{"formula": "cesium tetrafluorobromate", "sg": "Immm", "case": "neutral V_Cs, 24-site supercell, all Δμ = 0 relative to the elemental phases", "xc": "DFT (PBEsol)", "ΔEf [eV]": 5.58}
{"formula": "lonsdaleite silicon", "case": "neutral Li_i, 48-site supercell, all Δμ = 0 relative to the elemental phases", "xc": "vdW-DF-cx", "remark": "doubtful: it includes the strain energy of another functional's geometry", "ΔEf [eV]": 0.35}
{"formula": "zinc-blende ZnS", "sg": "F-43m", "case": "neutral H interstitial, 32-atom cell, from the pure elements", "xc": "SevenNet-0 (machine-learned potential)", "ΔEf [eV]": 1.15}
{"formula": "Li2Y", "sg": "Fd-3m", "case": "neutral Li_Y, Y-rich environment, 24 atoms per supercell", "xc": "DFT-LDA", "ΔEf [eV]": -0.13}